Calculated properties

Pb2ZrGeN4 in Cm, at 10 gigapascals by MACE-MPA-0 (machine-learned potential) → average volume per atom 15 A^3/atom
ordered Sn0.75Ge0.25Te0.75Se0.25 in R3m, -2% (0001) biaxial strain by PET-OMat-S (machine-learned potential) → average volume per atom 31 A^3/atom